Computed values

| Formula | Case | Method | Remark | Adsorption energy E_ads (negative = exothermic) [eV] |
|---|---|---|---|---|
| Co(acac)3 adsorbed on α-cristobalite SiO2(101) with 4.9 single silanols per nm² | coverage 0.61 per nm², intact | HSE06-D3//r2SCAN+rVV10 | the same calculation in r2SCAN+rVV10 missed its lab check | -1.44 |